Mg6SeTe5 (space group No. 156) by DFT-HSE06 -> theoretical largest energy gap near the Fermi level 2.813 eV, theoretical energy of the lowest unoccupied state relative to the highest occupied state 2.813 eV
ZnHgSTe (space group P3m1), neutral Te vacancy, 36-atom cell by DFT-HSE06 -> theoretical largest energy gap near the Fermi level 1.257 eV, theoretical energy of the lowest unoccupied state relative to the highest occupied state 1.257 eV
willemite-II silicon nitride, carbon substituting for nitrogen (C_N), on 1 of 16 sublattice sites by PBEsol0 (remark: doubtful) -> theoretical largest energy gap near the Fermi level 3.067 eV [expt.: undoped Si3N4 (amorphous): band gap 5.0 eV (approximate value)]
Ga2S2Te (space group No. 109) by PBEsol+D3(BJ) -> theoretical largest energy gap near the Fermi level 2.004 eV, theoretical energy of the lowest unoccupied state relative to the highest occupied state 2.004 eV